According to PBEsol, the (001) face of TiTa2Nb6 intermetallic (#12) (10.0 Å film) has a surface energy γ of 2.78 J/m2. At the r²SCAN+SOC level, the (001) face of Hf5C4N (#87) (6.9 Å film) (remark: doubtful: it includes the strain energy of another functional's geometry) shows a surface energy γ of 1.87 J/m2. According to LDA, the (100) surface of PdAu4In (C2/m) (4.3 Å film) (remark: doubtful: it includes the strain energy of another functional's geometry) has a surface energy γ of 1.73 J/m2. According to PBEsol, the (100) surface of WSi2C3 (Imm2) (4.6 Å film) has a surface energy γ of 2.03 J/m2. According to PBEsol, the (11-20) face of chromium gallium carbide (#166) (5.7 Å film) has a surface energy γ of 2.60 J/m2. According to LDA, the (110) face of Sc5SiS4 (#87) (17.5 Å film) (remark: doubtful: it includes the strain energy of another functional's geometry) has a surface energy γ of 1.11 J/m2. According to r2SCAN, the (100) surface of ThRh2B2C (I4/mmm) (5.8 Å film) has a surface energy γ of 2.33 J/m2. According to PET-MAD-S 1.6 (machine-learned potential), the (100) face of SrRuPF (#129) (8.0 Å film) has a surface energy γ of 1.33 J/m2. According to HSE06, the (11-20) face of SrHOBr (#186) (10.4 Å film) has a surface energy γ of 0.37 J/m2. According to PBEsol, the (110) face of TaMo10 intermetallic (#12) (4.1 Å film) has a surface energy γ of 3.31 J/m2. At the PET-OMAD-S (machine-learned potential) level, the (010) surface of CsRbPb2Bi2 (Imm2) (10.5 Å film) shows a surface energy γ of 0.19 J/m2. At the LDA level, the (11-20) face of Ba2PtNi intermetallic (#160) (6.5 Å film) (remark: doubtful: it includes the strain energy of another functional's geometry) shows a surface energy γ of 0.94 J/m2.